Simulation summary

[HISS] gallium aluminum nitride (GaAl4N5) (Immm), (001) face, 21.7 Å thick: EA = 2.65 eV
[HSE06+D3] As2O3 (C2), sheet, 4 layers: EA = 1.79 eV
[N12-SX] Mg2SeI2, antimony-for-selenium substitution in a sheet, 1 out of 7: EA = 4.65 eV
[r2SCAN meta-GGA] Cs2AgCuO4 (Amm2), (010) surface, 13.0 Å film: EA = 2.88 eV
[r2SCAN meta-GGA] cubic mercury difluoride(110) slab, 9.8 Å thick: EA = 5.97 eV
[DFT (PBEsol)] Ga6P5As(10-10) slab (P31m), 5.8 Å thick: EA = 4.63 eV
[r2SCAN+D3(BJ)-ATM] In4N3As(11-20) slab (P3m1), 5.5 Å thick: EA = 4.67 eV
[r2SCAN meta-GGA] Li2Ba2PSb(11-20) slab (P-6m2), 7.0 Å thick: EA = 2.13 eV
[r2SCAN meta-GGA] BeZn4S5 (R3m), (11-20) surface, 7.4 Å film: EA = 3.13 eV
[HSE06 hybrid DFT] geikielite (magnesium titanium trioxide), (10-11) face, 12.5 Å thick: EA = 2.13 eV
[HSE06 hybrid DFT] Na5H4F(100) slab (C2/m), 9.7 Å thick: EA = 1.77 eV
[HSEsol] MgI2 (magnesium diiodide) (P3m1), 2D sheet, thickness 1 layer: EA = 2.53 eV
[DFT (PBEsol)] ZnHfN2 (I-42d), (110) surface, 8.3 Å film: EA = 2.75 eV
[HSE06 hybrid DFT] Ag2TeS3 (Cc), (010) surface, 5.7 Å film: EA = 3.39 eV
[r2SCAN meta-GGA] CaGe2P2 (R-3m), sheet, 1 layer: EA = 3.77 eV
[BEEF-vdW] barium copper oxide (Ba3Cu2O5) (Immm), (010) face, 4.0 Å thick: EA = 3.36 eV
[HSE06 hybrid DFT] Tl2Cu2ZrS4 (C2/m), (010) surface, 7.4 Å film: EA = 3.32 eV
[HSE06 hybrid DFT] FeNb2O6 (ferrous niobate) (C2/m), (010) face, 7.5 Å thick: EA = 2.74 eV
[TASK] high-temperature La2WO6(010) slab, 8.8 Å thick: EA = 2.44 eV
[HSEsol] tungsten molybdenum oxide (WMoO6) (Pm), 2D sheet, 2-layer (remark: doubtful): EA = 6.83 eV
[DFT-LDA] Ca2SnTe3 (Immm), (100) surface, 8.9 Å film: EA = 3.29 eV
[DFT (PBEsol)] CsTlTeSe2(010) slab (C2/m), 8.1 Å thick: EA = 3.66 eV
[r2SCAN meta-GGA] sodium palladium hydride (Na2PdH6) (Fm-3m), (111) face, 8.3 Å thick: EA = 2.33 eV
[DFT (PBEsol)] RbCoBiCl6 (P312), (11-20) surface, 10.0 Å film: EA = 5.28 eV
[LAK] strontium gallium aluminum sulfide (SrGaAlS4) (P4/nbm), (101) face, 9.2 Å thick: EA = 3.21 eV
[PBEsol+D3(BJ)] α-cristobalite germanium(IV) oxide(100) slab (P41212), 12.5 Å thick: EA = 4.75 eV
[r2SCAN+rVV10] francium iron fluoride (Fr3FeF6) (Fm-3m), (110) face, 13.5 Å thick: EA = 2.95 eV
[HSE06 hybrid DFT] CdGaSbSe(11-20) slab (R3m), 10.8 Å thick: EA = 3.72 eV
[DFT-LDA] barium tin oxide (Ba2Sn3O8) (C2/m), (110) face, 17.1 Å thick: EA = 3.23 eV
[r2SCAN+D3(BJ)] Ga3Al2N2P3(100) slab (I-4m2), 7.2 Å thick: EA = 4.10 eV
[rSCAN] Pb3SeTe2(010) slab (Pmmn), 9.5 Å thick: EA = 3.71 eV
[r2SCAN meta-GGA] Sn4SSe7, 2D sheet (remark: doubtful): EA = 5.22 eV